Calculated properties

[DFT (r2SCAN)] Tl₆PuO₁₂ (R-3, rhombohedral): calculated band gap = 0.0 eV
[DFT (r2SCAN)] HfCo₄B (P6/mmm, hexagonal): DOS at E_F with SOC = 0.98 per eV per atom, cohesive energy with SOC = 5.35 eV per atom
[DFT (r2SCAN)] Ba₃Y₂TcO₉ (P-3m1, trigonal): Tc–O nearest-neighbor distance = 1.92 Å, Y–O nearest-neighbor distance = 2.15 Å, Ba–O nearest-neighbor distance = 2.90 Å
[r2SCAN+U] cesium hexachloroplutonate(IV) (P-3m1, trigonal): average volume of cesium atoms by Bader partitioning = 38.6 Å³, average volume of plutonium atoms by Bader partitioning = 17.9 Å³, average volume of chlorine atoms by Bader partitioning = 33.7 Å³